HSE06 ΔSCF on r²SCAN+rVV10 geometries run on dried amorphous SiO2, with strained, exposed Si and 1.4 free OH per nm², B atom (bonded to 3 F, and to O of the surface) of intact adsorbed BF3, coverage 0.69 per nm² (remark: its lab check passed, but had no case like this; one small patch, and a learned potential made the glass; the surface is metastable, as it has a lower form; at best metastable, as a reacted form is lower) finished: binding energy E_b of the boron 1s level with respect to the vacuum level of the surface without adsorbates (calibrated to one measured line) = 199.53 eV
r²SCAN ΔSCF on r²SCAN+rVV10 geometries run on bare Si(100), with buckled dimers (p(2×2)), B atom (in BCl2; bonded to 2 Cl, and to Si of the surface) of reacted BCl3 (split into BCl2 (on Si) and Cl (on Si)), coverage 0.85 per nm² (remark: its lab check passed, but had no case like this; other products may be lower; less sure, as electrons probably drifted into a level that the hole pulls down) finished: binding energy E_b of the boron 1s level with respect to the vacuum level of the surface without adsorbates (calibrated to one measured line) = 196.08 eV